First-principles data

Zr$_3$C$_2$N in P-3m1 by DFT-PBEsol -> phonon-limited resistivity at 300 K along the best direction 10.24 μΩ cm, ratio of the highest to the lowest resistivity by direction 1.55, phonon-limited resistivity at 77 K by Ziman's formula 0.64 μΩ cm, rise of the phonon-limited resistivity with temperature at 300 K 0.501 % per K, Drude lifetime of the electrons at 300 K 15.8 fs, plasma energy in PBEsol 5.16 eV
NbCuSi$_2$ (niobium copper silicide) in P4/nmm by phonons alone in r2SCAN, at 300 K -> mean free path of electrons at 300 K in r2SCAN, with any correction for spin-orbit coupling 19.3 nm, phonon-limited resistivity at 300 K in r2SCAN, with any correction for spin-orbit coupling 26.40 μΩ cm
Ta-Mo compound TaMo$_4$ in I4/m, (321) surface plane by DFT-r2SCAN -> surface energy 3.3 J/m2
ordered ZnSn$_{0.5}$Si$_{0.5}$N$_2$ in Pc by DFT-r2SCAN -> bulk modulus 178 GPa
NaScS$_2$ (sodium scandium sulfide) in R-3m by DFT-r2SCAN -> volume 20 Å³/atom
NaAg$_3$O$_2$ (sodium silver oxide) in Ibam by DFT-r2SCAN -> formation energy -0.6 eV/atom
Y$_2$SiCl$_2$ in R-3m by r2SCAN+D4 -> shear modulus 16 GPa, Young's modulus 40 GPa
Ti4GaC2 in P63/mmc by r2SCAN+rVV10, from the optical spectrum -> plasma energy of the free electrons 2.85 eV